| crystal | symmetry | case | functional | remark | result |
|---|---|---|---|---|---|
| free-standing (011) slab of polar orthorhombic (Pca21) HfO2 with 6 cation layers | - | polar axis [001], adsorbed species: OH⁻ (positive face) and H⁺ (negative face), 1 each per 37 Å² | one-shot HSE06 on r2SCAN+rVV10 orbitals and geometries | not checked against measurements | surface energy (mean of both faces, relative to the crystal and free H2O at 0 K) 1.14 J/m²; energy relative to the bulk monoclinic (P21/c) phase and free H2O at 0 K 511.1 meV per cation; energy of the crystal that it was cut from relative to the bulk monoclinic (P21/c) phase 71.9 meV per cation; energy change from the bare film (per pair of charges put on the faces, taking up H2O, negative if favorable) -3.084 eV |
| free-standing (001) slab of polar orthorhombic (Pca21) ZrO2 with 6 cation layers | - | polarization axis c, +1.5% applied biaxial strain, 1 OH⁻ bound to the positively poled surface and as many H⁺ to the negatively poled one per 27 Å² cell | r2SCAN on r2SCAN+rVV10 geometries | not checked against measurements | surface energy (mean of both faces, relative to the equally strained crystal and free H2O at 0 K) 1.22 J/m²; energy relative to the bulk monoclinic (P21/c) phase without strain and free H2O at 0 K 412.0 meV per cation; energy of the equally strained crystal that it was cut from relative to the bulk monoclinic (P21/c) phase without strain 63.7 meV per cation |
| vacuum-separated Hf0.5Zr0.5O2 (001) slab containing 8 cation layers and constructed from the monoclinic structure (space group P21/c) | - | Hf planes alternating with Zr planes, no capping or adsorbates | r2SCAN+rVV10 | not checked against measurements | surface energy (mean of both faces) 1.93 J/m²; energy relative to the bulk monoclinic (P21/c) phase 401.3 meV per cation; energy of the crystal that it was cut from relative to the bulk monoclinic (P21/c) phase 0.4 meV per cation; magnitude of the difference between its faces' vacuum levels 0.17 eV |
| TiSi2 | Fddd | (011) surface, outer planes as cut: Ti2/Si2/Si2/Ti2 at depths of 0.0/1.0/2.0/3.0 Å, axes: 4.8 × 8.3 × 8.5 Å | r2SCAN+rVV10//rev-vdW-DF2 | not checked against measurements | surface energy (at mid-range chemical potentials) 3.05 J/m² |
| Mo3 Si1(2 1 0) slab | Pm-3n, No. 223 | outer planes as cut: Mo/Mo4Si/Mo/Si at depths of 0.0/0.5/1.1/1.6 Å | RPBE//rev-vdW-DF2 | not checked against measurements | surface energy (at mid-range chemical potentials) 2.70 J/m² |
| unsupported 6-cation-layer slab model of the (10-10) surface of α-Al2O3 (corundum, R-3c) | - | indices based on a 4.8 × 4.8 × 13.0 Å unit cell, bare surfaces | r2SCAN+rVV10 | not checked against measurements | surface energy (mean of both faces) 2.64 J/m²; energy relative to the bulk α (corundum, R-3c) phase 844.0 meV per cation; magnitude of the difference between its faces' vacuum levels 0.00 eV |
| a free-standing (101) film of 4 cation layers cut from anatase (I41/amd) TiO2 | - | 2×1 cell, with 1 H2O taken up on each face per 39 Å² cell | one-shot HSE06 on r2SCAN+rVV10 orbitals and geometries | the same calculation in r2SCAN+rVV10 missed its lab check | surface energy (mean of both faces, relative to the crystal and free H2O at 0 K) 0.28 J/m²; energy change from the bare film (per H2O taken up, negative if favorable) -0.717 eV |
| Cu | Fm-3m | (5 3 -1) surface, unreconstructed, vicinal to (110) | LDA on rescaled PBEsol geometries | not checked against measurements | surface energy 2.15 J/m² |
| Pt1 Si1(1 1 1) slab | Pnma, No. 62 | outer planes as cut: Si/Pt/Si/Si at depths of 0.0/0.3/0.4/0.5 Å, axes: 5.7 × 3.6 × 6.0 Å | rev-vdW-DF2 | not checked against measurements | surface energy (at mid-range chemical potentials) 1.43 J/m²; surface energy (Si-poor limit) 1.52 J/m²; surface energy (Si-rich limit) 1.34 J/m² |
| 5-cation-layer free-standing (100) slab of NaCl-type ZnO (Fm-3m) | - | without adsorbed species | r2SCAN on r2SCAN+rVV10 geometries | not checked against measurements | surface energy (mean of both faces) 0.83 J/m²; energy relative to the bulk wurtzite (P63mc) phase 390.6 meV per cation; energy of the crystal that it was cut from relative to the bulk wurtzite (P63mc) phase 203.3 meV per cation; magnitude of the difference between its faces' vacuum levels 0.01 eV |
| unsupported 4-cation-layer slab model of the (0001) surface of α-Ga2O3 (corundum, R-3c) | - | indices based on a 5.0 × 5.0 × 13.4 Å unit cell, bare surfaces | PBEsol on r2SCAN+rVV10 geometries | not checked against measurements | surface energy (mean of both faces) 1.11 J/m²; energy relative to the bulk β (C2/m) phase 398.6 meV per cation; energy of the crystal that it was cut from relative to the bulk β (C2/m) phase 24.7 meV per cation; magnitude of the difference between its faces' vacuum levels 0.00 eV |
| free-standing (100) film of 6 cation layers cut from body-centred tetragonal (P42/mnm) GaN | - | indices based on a 5.5 × 5.5 × 3.2 Å unit cell, bare surfaces | one-shot HSE06 on r2SCAN+rVV10 orbitals and geometries | not checked against measurements | surface energy (mean of both faces) 1.20 J/m²; energy relative to the bulk wurtzite (P63mc) phase 321.9 meV per cation; energy of the crystal that it was cut from relative to the bulk wurtzite (P63mc) phase 104.0 meV per cation |